Formula  Symmetry  Method  Theoretical smallest direct gap [eV]
cubic TiPtSi  F-43m, no. 216  HSE06  2.669